DFT results

When Ti3Cu2AgS8 [R-3m] is calculated with PBEsol+DMFT, the largest persistent d-electron local moment in the paramagnet is 0.056 Bohr magnetons, the largest unscreened (instantaneous) d-shell local moment is 1.472 Bohr magnetons and the m*/m_band is 1.058.

We ran PBEsol+DMFT on Zn_Fe in FeMnAl2 [P4/mmm] (1 out of 8) and found that its largest persistent d-electron local moment in the paramagnet is 2.926 Bohr magnetons and its largest unscreened (instantaneous) d-shell local moment is 3.203 Bohr magnetons.

We ran PBEsol+DMFT on the YRhBi2 (100) surface [P4/nmm] (4.5 Å thick layer) and found that its largest persistent d-electron local moment in the paramagnet is 0.025 Bohr magnetons, its largest unscreened (instantaneous) d-shell local moment is 1.177 Bohr magnetons and its m*/m_band is 1.040.

When F_O (next to 2 Ti and 1 W) in WTiO4 [I-4m2] (doped with 25% fluorine) is calculated with PBEsol+DMFT, the largest persistent d-electron local moment in the paramagnet is 0.115 Bohr magnetons and the largest unscreened (instantaneous) d-shell local moment is 1.292 Bohr magnetons.

We ran PBEsol+DMFT on Co_Ni^× in Co2NiAl [P4/mmm] (32-atom supercell) and found that its largest persistent d-electron local moment in the paramagnet is 0.705 Bohr magnetons and its largest unscreened (instantaneous) d-shell local moment is 1.538 Bohr magnetons.

We ran PBEsol+DMFT on FeCoAs4 [P2/m] and found that its largest persistent d-electron local moment in the paramagnet is 0.375 Bohr magnetons and its largest unscreened (instantaneous) d-shell local moment is 1.644 Bohr magnetons.

When Ba_Ca in CaTi2O4 [Cmcm] (doped with 25% barium) is calculated with PBEsol+DMFT, the largest persistent d-electron local moment in the paramagnet is 0.277 Bohr magnetons and the largest unscreened (instantaneous) d-shell local moment is 1.347 Bohr magnetons.

We ran PBEsol+DMFT on RuB [P-6m2] and found that its largest persistent d-electron local moment in the paramagnet is 0.055 Bohr magnetons and its largest unscreened (instantaneous) d-shell local moment is 1.509 Bohr magnetons.

We ran PBEsol+DMFT on Hf_V in Ta2VRu5 [Pbam] (1 out of 4) and found that its largest persistent d-electron local moment in the paramagnet is 0.102 Bohr magnetons and its largest unscreened (instantaneous) d-shell local moment is 1.763 Bohr magnetons.

When RuZn3 [I4/mmm] is calculated with PBEsol+DMFT, the largest persistent d-electron local moment in the paramagnet is 0.201 Bohr magnetons, the largest unscreened (instantaneous) d-shell local moment is 1.322 Bohr magnetons and the m*/m_band is 1.238.

When RhCo3 [R-3m] is calculated with PBEsol+DMFT, the largest persistent d-electron local moment in the paramagnet is 0.796 Bohr magnetons and the largest unscreened (instantaneous) d-shell local moment is 1.637 Bohr magnetons.

When MnAl [Pm-3m] is calculated with PBEsol+DMFT, the largest persistent d-electron local moment in the paramagnet is 2.502 Bohr magnetons and the largest unscreened (instantaneous) d-shell local moment is 2.923 Bohr magnetons.

When a neutral S-on-Mo antisite (site 1 of 3) in Mo3VS5Se3 [P3m1] (36-atom cell) is calculated with PBEsol+DMFT, the largest persistent d-electron local moment in the paramagnet is 0.505 Bohr magnetons and the largest unscreened (instantaneous) d-shell local moment is 1.837 Bohr magnetons.

We ran PBEsol+DMFT on Ir_Co (site 2 of 4) in Co3Pd2 [P-6m2] (doped with 16.7% iridium) and found that its largest persistent d-electron local moment in the paramagnet is 1.234 Bohr magnetons and its largest unscreened (instantaneous) d-shell local moment is 1.764 Bohr magnetons.

When Ag_Cu in Cu2Cr3SbS8 [R-3m] (1 out of 4) is calculated with PBEsol+DMFT, the largest persistent d-electron local moment in the paramagnet is 2.971 Bohr magnetons and the largest unscreened (instantaneous) d-shell local moment is 3.226 Bohr magnetons.

When the (100) surface of SrRh2Zn2 [I4/mmm] (4.3 Å film) is calculated with PBEsol+DMFT, the largest persistent d-electron local moment in the paramagnet is 0.088 Bohr magnetons, the largest unscreened (instantaneous) d-shell local moment is 1.023 Bohr magnetons and the m*/m_band is 1.175.

We ran PBEsol+DMFT on TiHf2NbO8 [Cmm2] and found that its largest persistent d-electron local moment in the paramagnet is 0.943 Bohr magnetons and its largest unscreened (instantaneous) d-shell local moment is 1.365 Bohr magnetons.

When MnP-type NiSi is calculated with PBEsol+DMFT, the largest persistent d-electron local moment in the paramagnet is 0.000 Bohr magnetons, the largest unscreened (instantaneous) d-shell local moment is 0.974 Bohr magnetons and the m*/m_band is 1.104.

We ran PBEsol+DMFT on Al_Fe (15-fold site) in Fe5Si3 [P63/mcm] (1 out of 20) and found that its largest persistent d-electron local moment in the paramagnet is 1.137 Bohr magnetons and its largest unscreened (instantaneous) d-shell local moment is 2.009 Bohr magnetons.

We ran PBEsol+DMFT on Ni substituting for Ge (6-fold site) in titanite-type CaGe2O5 [C2/c] (1 in 8) and found that its largest persistent d-electron local moment in the paramagnet is 0.030 Bohr magnetons and its largest unscreened (instantaneous) d-shell local moment is 1.167 Bohr magnetons.

When CoNiCuAl3 [P4mm] is calculated with PBEsol+DMFT, the largest persistent d-electron local moment in the paramagnet is 0.266 Bohr magnetons and the largest unscreened (instantaneous) d-shell local moment is 1.335 Bohr magnetons.

When RuRh8 [I4/mmm] is calculated with PBEsol+DMFT, the largest persistent d-electron local moment in the paramagnet is 0.184 Bohr magnetons, the largest unscreened (instantaneous) d-shell local moment is 1.631 Bohr magnetons and the m*/m_band is 1.211.

We ran PBEsol+DMFT on V_O^× (next to 2 Ga and 1 Sb) in MnGa2SbO8 [Cmmm] (24-atom supercell) and found that its largest persistent d-electron local moment in the paramagnet is 2.989 Bohr magnetons and its largest unscreened (instantaneous) d-shell local moment is 3.183 Bohr magnetons.

We ran PBEsol+DMFT on Al_Fe^× in FeCo3Al2 [P4/mmm] (24-atom supercell) and found that its largest persistent d-electron local moment in the paramagnet is 2.601 Bohr magnetons and its largest unscreened (instantaneous) d-shell local moment is 2.805 Bohr magnetons.